Computed values

At the rVV10 level, C12H12S4 [P21/c] (at 6 GPa) (remark: doubtful: the cell isn't fully relaxed; without LO-TO splitting) shows a highest phonon wavenumber at q = 0 (without LO–TO splitting) of 3069 cm-1.

As measured, unstrained Ir3 Si1 (I4/mcm) has a density of 18.511 g/cm³ (X-ray). As measured, unstrained Ir3 Si1 (U3Si type, I4/mcm) has a = 5.22, c = 7.95 Å. At the r²SCAN level, Ir3 Si1 [I4/mcm] (ε_biax = +4.5% in the (001) plane) shows a cell parameter a of 5.491 Å, a cell length c of 7.663 Å, a ρ_calc of 17.39 g/cm^3, a mean nearest-neighbour distance of 2.472 Å, a shortest Si–neighbor distance in the first coordination shell of 2.380 Å and a largest Si–ligand distance in the first coordination shell of 2.745 Å.